O on N's site in BN [F-43m] (charge 0, spin 1/2, about Td symmetry) was studied in DD-PBE0 on HSE06 geometries (remark: this charge is never the stable one; may not be the lowest state of this charge; not fully relaxed; the cell is far too small for this state), where its net spin on all the B atoms equals 0.75 electrons, its net spin on all the N atoms equals 0.23 electrons and its net spin on all the O atoms equals 0.02 electrons. Within HSE06, a B-for-C substitution in 4H-SiC (polytype 4H, defect charge +1, total spin 1, occupying the quasicubic carbon lattice site, point group close to Cs) (remark: the ground state is unsure) is found to have a net spin on all the B atoms of 0.58 electrons, a net spin on all the C atoms of 1.07 electrons and a net spin on all the Si atoms of 0.34 electrons.